Calculated properties

| Crystal | Space group | System | expt. | Method | Remark | Result |
|---|---|---|---|---|---|---|
| rhombohedral AgCo | No. 166 | biaxially strained by -0.8% in the (0001) plane | - | PBEsol | - | volume per atom 13.6 Å3/atom |
| BaRhO6I | P312 | - | - | PBEsol | doubtful: two programs disagree under PBEsol | volume per atom 15.5 Å3/atom |
| α-UH2O4 | - | - | - | r²SCAN+D3(BJ) | - | hole eff. mass (directional harmonic avg.) 1.756 m₀ |
| hexagonal SnMn4C2As | No. 187 | same cell size and shape as Mn4GeC2As | - | r2SCAN | doubtful | M_orb for the most magnetic atomic species 0.008 μB |
| orthorhombic Al2Pb2O5 | No. 71 | - | - | LDA | - | hole eff. mass (directional harmonic avg.) 1.855 m₀ |
| rhombohedral lithium bifluoride (LiHF2) | No. 166 | - | formation enthalpy = -945.3 kJ/mol (298 K) | r2SCAN | - | formation energy per atom -2.49 eV atom⁻¹ |
| hexagonal VHf6Sb2 | No. 189 | under an applied pressure of 1.5 GPa | - | PBEsol+DMFT | - | maximum PM-phase persistent d-shell moment 0.281 μB; maximum instantaneous local moment of a d shell 1.884 μB; mass enhancement factor 1.069 |
| monoclinic TiHfS3Se | No. 8 | sheared by +1.8% between the [001] and [010] axes | - | HSE06+D3 | - | calculated bandgap energy 0.88 eV |
| trigonal Ni2BiF9 | No. 150 | - | - | HSE06 | - | net magnetization 0.17 Bohr magnetons per atom |
| InAl2GaAs2Bi2 | Cm | - | - | mBJ | - | calculated direct band gap 0.217 eV |
| VLuO3 perovskite | - | under an applied pressure of 15 GPa | - | PET-OMat-S (machine-learned potential) | - | volume per atom 10.5 Å3/atom |
| trigonal Ni2LaMgSb2 | No. 164 | - | - | PET-OMat-S (machine-learned potential) | - | shear modulus (VRH average) 39.15 GPa; isotropic Young's modulus in the Voigt–Reuss–Hill (VRH) scheme 101.9 GPa; second-order elastic constant C11 163.3 GPa; second-order elastic constant C12 66.95 GPa; second-order elastic constant C13 50.58 GPa; second-order elastic constant C33 119.4 GPa |